{"compound": "GaPt2Al4Ge", "space_group": "P-6m2, no. 187", "method": "PBEsol", "heat of formation [eV atom⁻¹]": -0.36}
{"compound": "Cd2MgS3", "space_group": "P3m1, no. 156", "system": "ε_biax = -3% in the (0001) plane, all other strains zero", "method": "HSE06", "calculated direct band gap [eV]": 2.612}